Calculated properties

Within HSEsol, monoclinic CdMnTe2 (cadmium manganese telluride) [Cm, #8] ([100], [010] shear strain component = +2.25%) is found to have a magnetization M of 0.00 μB per atom.
orthorhombic GaAl2B2As5 [Imm2, #44] (uniaxial strain ∥ [100]: -3%, transverse dimensions constant) was studied in r2SCAN (remark: without LO-TO splitting), where its highest Γ-point phonon frequency equals 633 cm⁻¹.
cubic Co3TlN (cobalt thallium nitride) [Pm-3m, #221] (FM state) was studied in vdW-DF, where its magnetization M equals 0.60 μB per atom.
Within LDA, trigonal HgZnS2 (mercury zinc sulfide) [P3m1, #156] is found to have a ΔHf of -0.57 eV atom⁻¹.
orthorhombic In3GaP3As [Imm2, #44] (Imm2 atomic arrangement with 42% mixed pairs) was studied in PBE, where its mass per unit volume equals 4.691 g/cm^3, its average distance from each atom to its closest neighbor equals 2.503 Å, its lattice parameter a equals 8.339 Å, its lattice constant b equals 8.355 Å and its lattice constant c equals 11.83 Å.
rhombohedral Cs2CdSe2O6 [R-3m, #166] (+1.5% biaxial strain parallel to (10-10), zero out-of-plane strain) was studied in LDA (remark: doubtful), where its hole conductivity effective mass (directional harmonic mean) equals 2.042 m₀.
Within r2SCAN, CdTe (cadmium telluride) is found to have a Hill shear modulus of 14.43 GPa, an isotropic Young's modulus in the Voigt–Reuss–Hill (VRH) scheme of 38.74 GPa, a C11 of 52.45 GPa, a C12 of 35.23 GPa and a C44 of 20.40 GPa. As measured, it has a shear modulus of 14.2 GPa, a Young's modulus of 37 GPa (zincblende), a C11 of 53.5 GPa (300 K), a C12 of 36.8 GPa (cubic, single crystal) and a C44 of 20.4 GPa (cubic).
Within r2SCAN, orthorhombic intermetallic PdNi6AgIn4 [Pmm2, #25] is found to have a ΔHf of -0.02 eV atom⁻¹.